Fe3SnSi in Pm | r2SCAN | heat of formation -0.13 eV atom⁻¹
MoO2 in P63/mmc | r2SCAN+rVV10 | compression modulus 112 GPa
FeCoRu2As8 in P2/m | r2SCAN | maximum on-site magnetic moment 0.97 μB | saturation magnetisation μ_0M_s 0.00 T | abs(P(E_F)) 0.00 % | energy change from FM to the most stable non-FM ordering -5 meV per magnetic atom
RaTiF6 in F-43m | PBEsol | density ρ 4.53 g/cm^3 | ΔE vs. competing phases 65 meV per atom
Ag₂ScRuO₅ in Cm, No. 8 | r2SCAN | magnetization M 0.00 μ_B/atom
Ba2Fe2O5 in P1 | r2SCAN | heat of formation -2.33 eV atom⁻¹
Ti₃InBi in I4/mmm, No. 139 | r2SCAN+rVV10 | theoretical band gap 0.00 eV
LaCo₂Cu₃ in Cmmm, No. 65 | r2SCAN | magnetization M 0.00 μ_B/atom